{"formula": "MoPt₅Cu₄(110) surface", "sg": "P4/mmm", "case": "d_slab = 3.9 Å", "xc": "DFT-PBEsol", "density of states within about 0.2 eV of the Fermi energy [states/eV per atom]": 1.102}
{"formula": "Hf₃Sb(100) surface", "sg": "I4̄", "case": "d_slab = 11.1 Å", "xc": "DFT-PBEsol", "density of states within about 0.2 eV of the Fermi energy [states/eV per atom]": 0.783}
{"formula": "LaPtGe₃(100) surface", "sg": "P2/m", "case": "d_slab = 8.5 Å", "xc": "DFT-PBEsol", "density of states within about 0.2 eV of the Fermi energy [states/eV per atom]": 0.495}
{"formula": "Sc₄Au₂CuGa(112̄0) surface", "sg": "R3̄m", "case": "d_slab = 11.7 Å", "xc": "HSE12s", "density of states within about 0.2 eV of the Fermi energy [states/eV per atom]": 0.612}
{"formula": "Mn₂Fe(100) surface", "sg": "C2/m", "case": "d_slab = 4.3 Å", "xc": "HISS", "density of states within about 0.2 eV of the Fermi energy [states/eV per atom]": 0.558}
{"formula": "MgNi₂P₂(100) surface", "sg": "I4/mmm", "case": "d_slab = 7.6 Å", "xc": "OFR2", "density of states within about 0.2 eV of the Fermi energy [states/eV per atom]": 0.470}
{"formula": "Pt₂Cu", "case": "(0001)-oriented film, t ≈ 13 Å, outermost Pt atoms replaced with Au", "xc": "DFT-r2SCAN", "density of states within about 0.2 eV of the Fermi energy [states/eV per atom]": 0.431}
{"formula": "Ti4CuZn", "case": "(110) film, about 10 Å thick", "xc": "DFT-r2SCAN", "density of states within about 0.2 eV of the Fermi energy [states/eV per atom]": 1.160}
{"formula": "Ni₅Ge", "case": "(100)-oriented film, t ≈ 11 Å, outermost Ni atoms replaced with Co", "xc": "DFT (LDA)", "density of states within about 0.2 eV of the Fermi energy [states/eV per atom]": 1.435, "near-EF spin polarization [%]": -53.99, "largest local spin magnetic moment μ_spin [μB]": 1.513}
{"formula": "Cu2PSe4", "sg": "I-42m", "case": "(101) surface, 9.7 Å film", "xc": "optB86b-vdW", "density of states within about 0.2 eV of the Fermi energy [states/eV per atom]": 0.813}
{"formula": "CaP₃", "case": "(110)-oriented film, t ≈ 11 Å, outermost P atoms replaced with Sb", "xc": "DFT-PBEsol", "density of states within about 0.2 eV of the Fermi energy [states/eV per atom]": 0.480}
{"formula": "BaLa2Co", "sg": "R-3m", "case": "(11-20) surface, 4.0 Å film", "xc": "vdW-DF2", "density of states within about 0.2 eV of the Fermi energy [states/eV per atom]": 1.375}